Simulation summary

formula  space group  system  functional  remark  result
Ge(111), with one Cl on each top Ge atom  -  etch step (*Ge)3GeCl + MeOH(g) → (*Ge)3Ge(OCH3) + HCl(g) (MeOH replacing Cl), 1.25 nm² cell  r2SCAN+rVV10  its k-points omit Γ, so the gap may be too wide  HOMO level of the slab before the etch step (E_vac = 0) -6.27 eV; LUMO level of the slab before the etch step (E_vac = 0) -4.91 eV; slab HOMO energy vs. vacuum after reaction, with any gas-phase product removed -6.04 eV
SiClI2 adsorbed on Si-terminated NiSi2(111)  -  -  rev-vdW-DF2  this method missed its lab check  energy of formation from HCl(g), SiH4(g), HI(g) and H2(g) -3.34 eV
tetragonal (P42/nmc) ZrO2 with Ce on 6.25% of the cation sites  -  clamped to the polar phase's (111) plane at -1% biaxial strain, in its own lowest orientation, one quasi-random Zr30Ce2O64 cell  HSE06 on r2SCAN+rVV10 geometries  not checked against measurements  highest occupied state relative to that of the polar Pca2_1 film (anion alignment) -0.20 eV; conduction-band-minimum shift from the polar Pca21 film's value, anion-aligned 0.09 eV
amorphous In-Ga-Zn oxide (In:Ga:Zn = 2:1:1)  -  Zn atom (bonded to 4 O; 3.67 Å from the defect) at an O vacancy holding two H (charge 0; as two H on metals; the missing O was bonded to 1 In, 1 Ga and 1 Zn; nearest metals Zn at 1.5 Å, Ga at 2.0 Å, In at 2.2 Å, Ga at 2.8 Å and Zn at 3.7 Å)  LAK on r2SCAN geometries  such values missed their lab check; a learned potential made the glass  ⁶⁷Zn quadrupole coupling constant (C_Q) 25.7 MHz
Ca-doped tetragonal (P42/nmc) Hf0.5Zr0.5O2 with Ca on 6.25% of cation sites and compensating vacancies on 3.12% of O sites  -  zero stress, one Hf15Zr15Ca2O62 special quasirandom structure (SQS)  r2SCAN+rVV10  the tetragonal cell is distorted, and is tetragonal only on average  crystal volume per cation-sublattice site 33.52 Å³
gas-phase reaction TeH(NHMe) → Te + MeNH2  -  -  transition-state theory on PBE0-D3(BJ)  not checked against measurements; the products need a change of spin  log10 of the first-order rate coefficient at the high-pressure limit, in s⁻¹, at 200 °C -2.6; log10 of the first-order rate coefficient at the high-pressure limit, in s⁻¹, at 300 °C 0.1; log10 of the first-order rate coefficient at the high-pressure limit, in s⁻¹, at 400 °C 2.1
clean Ru(0001)  -  W atom (in F4W; bonded to 4 F, and to Ru of the surface) of the adsorbed product of the step WF5* → WF4* + F* (earlier: WF6 dissociates at its bond to F), surface concentration Γ = 0.99 nm⁻²  RPBE ΔSCF on r2SCAN+rVV10 geometries  not checked against measurements; the product may have lower forms; less sure for a transition metal in a compound  W 4f7/2 binding energy shift relative to W bonded to 6 F in gas-phase WF6, with the work function of the adsorbate-free surface added -6.77 eV
LuRh3B2  P6/mmm  (11-20) top surface, current in that plane and perpendicular to [0001], single crystal with fully diffuse surfaces  r2SCAN + a Boltzmann size-effect model  not checked against measurements; its bulk resistivity comes from a calculation that missed its lab check  resistivity at 295 K for a film thickness of 5 nm 123 μΩ cm; resistivity at 295 K for a film thickness of 10 nm 105 μΩ cm; resistivity at 295 K for a film thickness of 20 nm 96.4 μΩ cm
amorphous HfO2 with 6.7×10¹⁴ OH/cm²  -  reaction HfCl4 → HfCl3* + Cl* at a full inhibitor layer of trimethoxy(propyl)silane (bound by Si(nPr)(OMe)3 + H* → SiC5H13O2* + CH4O; 2.5 per nm²), A = 1.19 nm², P = 10 Pa  transition-state theory on HSE06-D3(BJ)//r2SCAN+rVV10  not checked against measurements; from a constrained structure, not a true saddle; one patch of a glass that a learned potential made; the top may be a constrained point on the way into the layer; with estimated vibrations  Arrhenius activation energy Ea with the adsorbed state as initial state, T = 250 °C 0.60 eV; log k (base 10, k in s⁻¹) for the surface reaction from the adsorbed state at 250 °C 7.7; log10(r_fwd / s⁻¹) per site at 250 °C, reverse reaction neglected 3.8
hexagonal SrTiO3 with 4H stacking  -  stress-free, space group Cmc21  r2SCAN+rVV10  not checked against measurements; the 4H hexagonal cell's phonons weren't tested  shortest lattice parameter 5.547 Å; second-longest unit-cell edge 5.585 Å; longest lattice parameter 9.363 Å; formula-unit volume 62.94 Å³; max. displacement from ideal site 0.43 Å
Sr-doped polar orthorhombic Hf0.5Zr0.5O2 (Pca2₁) with Sr on 3.12% of cation sites and charge-compensating vacancies on 1.56% of O sites  -  (111)-oriented film, ε = -1% (biaxial), one Zr16Hf15SrO63 special quasirandom structure, monodomain, x1 along the long cell axis, x3 along P referenced to fluorite  PBEsol  not checked against measurements  out-of-plane d33,f of a substrate-clamped film -3.24 pm/V
gas-phase ion-pair formation e⁻ + Cr(acac)2 → Cr(acac)⁺ + acac⁻ + e⁻  -  acac: acetylacetonato  PBE0-D3(BJ)//ωB97X-D3(BJ)  not checked against measurements  0 K thermochemical threshold energy 8.18 eV